Simulation summary

r2SCAN on HSE06 geometries gives F on O's site next to Nb on Hf's site in monoclinic HfO2 (P21/c) (charge 0, spin 1, on the O site with 3 Hf at a mean 2.08 Å, about C1 symmetry, nucleus: Nb with 6 O at 2.09 to 2.27 Å and 1 F at 2.22 Å, part of the defect and with the most spin) an atomic spin population (Voronoi partitioning) of 1.471 electrons.
PBEsol on HSE06 geometries predicts that the C self-interstitial next to vanadium substituting for Si in 4H-carborundum (P63mc) (4H polytype, charge 0, spin 1/2, on the quasi-cubic site of Si, about Cs symmetry, nucleus: Si with 4 C at 1.86 to 1.90 Å, 2.96 Å from the atom with the most spin, mean of 2 alike) has an atomic spin population (Voronoi partitioning) of 0.012 electrons.